Calculations on monoclinic Ag3GaP2O8 (C2/m) with r²SCAN yield an electron effective mass of 0.49 m_0.
With PET-OMAD-S (machine-learned potential), we obtain for tetragonal SrMgAg5 (I-4m2) (uniaxial strain ε = -1.5% along [001]) an elastic strain energy of 1.512 meV atom⁻¹ and an applied uniaxial stress (σ > 0 for tension) of -1.609 GPa.
Calculations on tetragonal NaBaP (P4/nmm) with PET-OMat-S (machine-learned potential) (remark: without LO-TO splitting) yield a highest phonon wavenumber at q = 0 (without LO–TO splitting) of 198 cm-1.
Calculations on monoclinic ordered In0.5Ga0.5VO4 (C2/m) with PBEsol+U yield a cell volume per atom of 13 Å^3/atom.